Calculated properties

Task: estimate the rev-vdW-DF2 result for the dissociation of adsorbed H$_{2}$O into adsorbed OH and H on (CH$_{3}$)$_{3}$CN-precovered Mo(321) (3.0 (CH$_{3}$)$_{3}$CN per nm²) (periodic surface cell of 1.67 square nanometres) (remark: this method missed its lab check on clean surfaces' barriers; the layer has a lower arrangement that the search missed; counts from the reactant's rearranged layer; the top may be too high, as its layer is in a higher form than the reactant's; the search may have missed a lower arrangement of the layer; the clean surface's cell may differ in width).
Answer: coverage-induced shift of the transition-state energy from its clean-surface value, both relative to the gas phase 0.10 eV

Task: estimate the r2SCAN result for a Ge-on-Si substitution next to an interstitial F atom in α-quartz silicon dioxide in P3$_{2}$21, No. 154 (lowest formation energy configuration for each q) (remark: not checked against measurements).
Answer: lowest principal value of the elastic dipole tensor for q = -1, E$_{F}$ = E$_{VBM}$ (positive = expansive) 0.5 eV, intermediate principal value of the elastic dipole tensor (positive = expansive) for charge state -1, Fermi level at the VBM 5.6 eV and maximum principal elastic dipole, charge -1, E$_{F}$ − E$_{VBM}$ = 0 (positive for expansion) 9.4 eV

Q: What does r2SCAN+rVV10 give for one Hf atom on suspended single-layer 1H-WSe$_{2}$ with one O substituting for Se on the upper side (remark: this method missed its lab check; a lower state that displaces an atom of the sheet isn't counted)?
A: The binding energy at the most stable site, relative to the free atom (positive = bound) is 3.78 eV, the relative energy of the deepest site (zero: Hf atom in its bulk) is 2.90 eV and the energy at the most stable site relative to an adatom on the pristine sheet is -2.01 eV.

Task: estimate the r2SCAN result for an O atom (bonded to 3 Ga; 2.80 Å from the defect) at an O vacancy (charge 0; the missing O was bonded to 3 Ga; nearest metals Ga at 1.5 Å, Ga at 1.7 Å, Ga at 1.9 Å, Ga at 3.6 Å and Ga at 3.6 Å) in indium gallium oxide (amorphous, 1 In per 5 Ga) (remark: such values missed their lab check; a learned potential made the glass).
Answer: ¹⁷O quadrupole coupling C_Q (eQV_zz/h) 5.65 MHz and quadrupolar asymmetry parameter η$_{Q}$ 0.40

Q: What does r2SCAN-D4/SMD//B3LYP-D4 with 12 explicit outer waters give for the proton dissociation step [Pt(C$_{2}$H$_{3}$N$_{3}$)(H$_{2}$O)$_{3}$]^2+ <=> [Pt(C$_{2}$H$_{3}$N$_{3}$)(OH)(H$_{2}$O)$_{2}$]^+ + H^+ in water (ligand, in any protonation state: 1,2,4-triazole) (remark: the same calculation in ωB97M-V/SMD missed its lab check; the method's mean absolute error on like measurements is 2.6 log units)?
A: The negative base-10 logarithm of the acid dissociation constant at 25 °C is 1.5.

Task: estimate the HISS result for the V_O + 2H defect close to the Al$_{2}$O$_{3}$/GaN(0001) interface (2.7 Å deep in a-Al$_{2}$O$_{3}$ on Ga-face GaN (0001), interface 1) (remark: one site in one model; a nearby site is lower; a lower state of another sort isn't counted; not checked against measurements).
Answer: binding energy against dissociation into 2 free H atoms (positive = bound), with charge 0 conserved 5.75 eV and binding energy vs. 2 free H atoms (bound if > 0), Fermi energy at the conduction-band minimum of GaN 5.75 eV

Task: estimate the r2SCAN+rVV10//rev-vdW-DF2 result for the reaction TaCp2(NH)* + H* → TaCp(NH)* + CpH* on N-terminated ε-TaN(10-11) (remark: this method puts whole depositions too far uphill).
Answer: energy change of the surface reaction, each species adsorbed on its own 0.01 eV

Task: estimate the PBEsol on r2SCAN geometries result for Sn migration by the vacancy mechanism in ScAl in Pm-3m (starting from Sn on Sc's site and a vacancy of Sc, whose lowest pair has Sn moved to Al's site) (remark: not checked against measurements; the whole cell distorts, so it may depend on the cell's size; an upper bound; activation energies built on it missed their lab check).
Answer: migration energy for three-dimensional diffusion 1.61 eV and maximum saddle-point energy of the dopant-moving jumps, with the lowest dopant–vacancy pair as zero 1.40 eV

Task: estimate the PBE0-D3(BJ)//ωB97X-D3(BJ) result for the formation of VOCl$_{2}$ and CH$_{3}$Cl from VOCl$_{3}$ and CH$_{3}$ via gas-phase abstraction (remark: the same calculation in ωB97M-V missed its lab check on activation energies).
Answer: enthalpy barrier at 298 K with respect to the free reactants on the doublet potential energy surface 2.5 kJ/mol

Task: estimate the HSE06 on r2SCAN geometries result for an O atom (bonded to 2 In and 1 Ga; 3.47 Å from the defect) at an O vacancy (charge 0; the missing O was bonded to 3 In; nearest metals In at 1.9 Å, In at 1.9 Å, In at 2.5 Å, In at 3.0 Å and Ga at 3.4 Å) in amorphous mixed oxide of indium, gallium and zinc in the atomic proportions 3:2:1 (remark: such values missed their lab check; a learned potential made the glass).
Answer: ¹⁷O quadrupole coupling C_Q (eQV_zz/h) 4.43 MHz

Q: What does PBE0-D3(BJ) on r2SCAN+rVV10 geometries give for the reaction Si-O + H2S → Si-SH + H-O of one molecule with one Si-O bond in a-SiO$_{2}$ with OH:Si = 1:6 (Si$_{36}$O$_{75}$H$_{6}$ cell) (single site chosen for a low-energy product: bond length 1.61 Å, Si under attack with 4 O neighbors, departing O with 2 Si neighbors and a bond angle of 141°) (remark: barely checked against measurements; the glass is a bond-switching model; probably about 0.2 eV too low, to judge by coupled cluster on molecules)?
A: The transition-state energy relative to the gas-phase molecule and pristine glass is 1.57 eV and the activation energy relative to the molecule's lowest-energy state next to the bond is 1.89 eV.

Task: estimate the HSE06 on r2SCAN geometries result for a Ga atom (neighbours O at 1.83, 1.89 and 1.90 Å; H at 1.57 Å; nearest metal Ga at 3.12 Å; 1.57 Å from the defect) at interstitial H (charge -1; as H on metal; nearest metals Ga at 1.6 Å, Ga at 2.2 Å, Ga at 2.6 Å, In at 2.8 Å and Ga at 3.1 Å) in indium gallium oxide (amorphous, 1 In per 2 Ga) (remark: such values missed their lab check; a learned potential made the glass; usually not the lowest form at this charge).
Answer: ⁷¹Ga QCC (C_Q) 19.1 MHz and quadrupolar asymmetry parameter η$_{Q}$ 0.15

Q: What does rev-vdW-DF2 give for the reaction Ni(iPr-dad)2* → Ni(iPr-dad)* + iPr-dad* on Al/Ni-terminated NiAl(110) precovered with 4.9 C2H5 per nm² (1.64 nm² cell, iPr-dad: 1,4-diisopropyl-1,4-diazabutadiene) (remark: a lower path may have been missed)?
A: The length of the breaking Ni-N bond in the transition state is 3.09 Å, the magnitude of the imaginary vibrational wavenumber at the saddle point, slab kept rigid is 40 cm^-1, the q$_{ads}$(TS), net Bader charge is 0.36 e and the zero-point energy correction to the forward activation energy is -0.06 eV.

Q: What does DD-PBE0 on HSE06 geometries give for a Zr-on-Al substitution next to a native N interstitial in aluminum nitride (charge -1, spin 1/2, about C1 symmetry, nucleus: Al with 4 N at 1.76 to 1.91 Å, 3.36 Å from the atom with the most spin) (remark: this charge is never the stable one)?
A: The ²⁷Al nuclear quadrupole coupling constant (NQCC) is -8.36 MHz and the Voronoi atomic spin population ρ is -0.001 electrons.

Q: What does optB88-vdW on rev-vdW-DF2 geometries give for an ordered monolayer of the thiol C6H5F9S (R-SH → RS* + H*, R = 1H,1H,2H,2H-perfluorohexyl, H* on a surface anion) on bare rutile TiO$_{2}$(110) (surface density 3.49 molecules per nm², 2 in each cell) (remark: this kind of calculation missed its lab check; sensitive to the slab's thickness; such changes were mostly too negative; protons moved, so the layer isn't quite the equation's product)?
A: The coating-induced vacuum level shift without band bending is 0.14 eV.

Task: estimate the HSE06 result for a-In-Zn-O (In:Zn = 2:1) containing an Cl_i defect (remark: a learned potential made the glass; not checked against measurements; a lower hop is often missed; one hop doesn't show how mobile it is).
Answer: standard deviation across sites of the lowest single-hop activation energy of Cl, charge -1 0.85 eV

Task: estimate the r2SCAN on HSE06 geometries result for F on C's site next to vanadium (V, which isn't a vacancy) on Si's site in 4H-SiC in P63mc (4H polytype, charge +2, spin 1, on the hexagonal site of C and the quasi-cubic site of Si, about C1 symmetry, nucleus: Si with 4 C at 1.85 to 1.91 Å, 3.1 Å from the atom with the most spin, mean of 2 alike) (remark: the isotropic part lacks core polarization).
Answer: isotropic HFCC of ²⁹Si -15.7 MHz and b(²⁹Si) (A∥ = a + 2b) -0.89 MHz

Q: What does r2SCAN+rVV10 give for one Ar atom in MgSiO$_{3}$ in non-crystalline form (guest in the most stable position of one cell, its centre 2.47 Å from the nearest atom of the empty glass, nearest guest–host pair Ar–O at 2.74 Å) (remark: not checked against measurements; a learned potential made the glass; bonds of the glass change)?
A: The dissolution energy (referenced to the free gas, negative if favorable) is 0.41 eV and the ZPE correction to E$_{sol}$ is 0.03 eV.

Q: What does PBEsol give for the band of the symmetric N-C stretch of CH3 bonded to N (one mode per cell) at the reacting site before the step NMe2* → MeN=CH2* + H* (earlier: NMe2 is adsorbed alone) on pristine Ru(0001) (slab model with a cell area of 1.0 nm²) (remark: such values missed their lab check in r2SCAN+rVV10)?
A: The harmonic normal-mode frequency is 926 cm^-1.

Q: What does HSE06 give for zinc substituting for hafnium near the interface of amorphous HfO$_{2}$ on amorphous InGaZn$_{4}$O$_{7}$ (z = 5.9 Å into a-HfO$_{2}$ (z = 0 at interface 1), bonding neighbors: 6 O) (remark: one site in one model; includes a wider rearrangement of the stack; involves a charge at which the stack's own anions bond to each other; not converged with the cell's size; this method missed its lab check; includes rebonding)?
A: The configuration-coordinate difference ΔQ between the 0 and -2 charge states is 34.6 amu^½ Å.

Task: estimate the r2SCAN+rVV10 result for the reaction Si-Si + H2S → Si-SH + H-Si of one molecule with one Si-Si bond in hydrogenated amorphous SiC with 42 atomic percent hydrogen (simulated as Si$_{40}$C$_{44}$H$_{60}$) (at a representative 2.39 Å Si–Si bond, attacked Si coordinated by 1 H, 2 C and 1 Si, leaving Si by 2 C and 2 Si at 95°, 115° and 130° to the bond) (remark: the glass is a bond-switching model).
Answer: ΔE$_{ZPE}$ (free gas + empty glass → pre-reactive complex) 0.10 eV and change in zero-point energy on reaction (from the free molecule and the empty glass) 0.09 eV

Task: estimate the r2SCAN result for vacancy-mediated migration of Na in niobium mononitride in P$\bar{6}$m2, No. 187 (substitutional on the Nb site, paired with V_Nb) (remark: not checked against measurements; a structure wasn't relaxed in its final electronic state).
Answer: solute–vacancy binding enthalpy at 0 K (positive when the pair is bound) 0.61 eV

Task: estimate the r2SCAN+rVV10 result for an O atom (in C6H17HfN2O; bonded to H and Hf, and to Zr of the surface) of the adsorbed product of the step O-Hf(NEtMe)3* + H2O → O-Hf(NEtMe)2(OH)* + HNEtMe (earlier: Hf(NEtMe)4 binds at O-H and loses NEtMe as HNEtMe) on hydroxylated monoclinic ZrO2(001), with 7.5 bridging OH per nm² (coverage 0.93 per nm²) (remark: the product may have lower forms).
Answer: internuclear distance of the oxygen-hydrogen bond 0.96 Å, internuclear distance of the oxygen-hafnium bond 2.09 Å, O–Zr bond length to the surface 2.30 Å and height h above the top non-H atom of the adsorbate-free slab 0.9 Å

Task: estimate the RPBE ΔSCF on r2SCAN+rVV10 geometries result for a C atom (in CH3Zn; bonded to 3 H and Zn) of reacted ZnMe2 (split into CH3Zn (on Co) and CH3 (on Co)) on bare Co(0001) (coverage 1.19 per nm²) (remark: not checked against measurements; other products may be lower; the hole is probably overscreened in this small cell; a charge-transfer final state, so the main line may lie higher).
Answer: ΔBE C 1s + φ (ref. C bonded to 3 H and Zn in gaseous ZnMe2, φ of the adsorbate-free surface) -1.60 eV

Task: estimate the r2SCAN+rVV10 result for single P atom on free-standing 1H-MoS$_{2}$ (monolayer), two S vacancies, one per face, at the shortest possible distance (remark: bonds of the sheet break open; only between two bound sites, not for getting free; leaving the opening costs more).
Answer: ΔE$_{ZPE}$ for permeation through the sheet, starting from the adsorption site 0.00 eV

Q: What does harmonic transition-state theory on rev-vdW-DF2 give for the reaction CH4* → CH3* + H* on Al-terminated γ-TiAl(110) precovered with 4.4 Al(CH3) per nm² (periodic surface cell of 1.37 square nanometres) (remark: this method missed its lab check on clean surfaces' barriers)?
A: The log10 of the rate constant of the forward reaction in s⁻¹ at 200 °C is -7.0, the log10 of the rate constant of the forward reaction in s⁻¹ at 300 °C is -3.9, the log10 of the rate constant of the forward reaction in s⁻¹ at 400 °C is -1.8, the log10 of the reverse rate coefficient in s⁻¹ per surface site at 300 °C, for unit coverages of the reacting species is 2.8 and the base-10 logarithm of the reaction probability per incident gas molecule at 300 °C, if not blocked by the layer is -15.6.

Q: What does r2SCAN give for an O atom (bonded to 3 Ga; 3.29 Å from the defect) at an O vacancy holding one H (charge +1; as H on metal; the missing O was bonded to 3 Ga; nearest metals Ga at 1.6 Å, Ga at 1.9 Å, Ga at 2.3 Å, Ga at 3.2 Å and Ga at 3.6 Å) in gallium zinc oxide (amorphous, 5 Ga per 1 Zn) (remark: such values missed their lab check; a learned potential made the glass; includes a lasting rearrangement of the glass)?
A: The ¹⁷O quadrupole coupling C_Q (eQV_zz/h) is 5.40 MHz and the quadrupolar asymmetry parameter η$_{Q}$ is 0.40.

Task: estimate the detailed balance with unit sticking on rev-vdW-DF2 result for cyclo-CH(SiCl$_{3}$)CHCHCHCH adsorbed on the Si/Ti-terminated Ti$_{5}$Si$_{3}$(0001) surface (remark: this method missed its lab check on binding energies; the program warned about an electronic state).
Answer: log₁₀ of the desorption rate coefficient in s⁻¹ at 200 °C -5.5, log₁₀ of the desorption rate coefficient in s⁻¹ at 300 °C -1.3 and log₁₀ of the desorption rate coefficient in s⁻¹ at 400 °C 1.7

Q: What does HSE06 on r2SCAN geometries give for cubic BN (F-43m) with Mg on 6.25% of the B sites (5.3×10²¹ cm⁻³) (periodic array of neutral dopants, at the undoped r2SCAN lattice, no spin-orbit coupling) (remark: not checked against measurements; the band is ill-defined at some k-points)?
A: The unfolded-band spectral weight at k$_{F}$ is 51 %, the Mg contribution to the band at the Fermi level is 4.0 % and the replaced-atom character of the undoped band at the Fermi surface is 1.1 %.

Q: What does HSE06 give for a N-on-O substitution next to an interstitial H atom in cubic yttrium(III) oxide in Ia$\bar{3}$, No. 206 (charge -1, spin 1/2, about C1 symmetry, nucleus: Y with 6 O at 2.27 to 2.35 Å, 3.76 Å from the atom with the most spin) (remark: this charge is never the stable one)?
A: The Voronoi atomic spin population ρ is 0.136 electrons, the s-projected spin magnetization within the atom's PAW sphere is 0.008 electrons, the spin-up minus spin-down p occupation in the atom's PAW sphere is 0.014 electrons, the atomic d spin population ρ$_{d}$ (PAW sphere) is 0.073 electrons and the N$_{f}$↑ − N$_{f}$↓ in the atom's PAW sphere is 0.003 electrons.

Q: What does DD-PBE0 on HSE06 geometries give for an Ag-on-Zn substitution next to a Li-on-Zn substitution in zinc(II) oxide (charge 0, spin 1, about Cs symmetry, nucleus: Zn with 4 O at 1.96 to 1.98 Å, 3.28 Å from the atom with the most spin, mean of 2 alike) (remark: the isotropic part lacks core polarization)?
A: The ⁶⁷Zn isotropic hyperfine interaction A$_{iso}$ is -6.29 MHz and the ⁶⁷Zn anisotropic hyperfine constant b (A∥ = a + 2b) is -0.67 MHz.

Q: What does r2SCAN on r2SCAN+rVV10 geometries give for one HF molecule in GeO$_{2}$ in non-crystalline form (guest in the most stable position of one cell, its centre 2.4 Å from the nearest atom of the empty glass, nearest guest–host pair H–O at 1.45 Å) (remark: not checked against measurements; a learned potential made the glass)?
A: The dissolution energy (referenced to the free gas, negative if favorable) is -0.57 eV.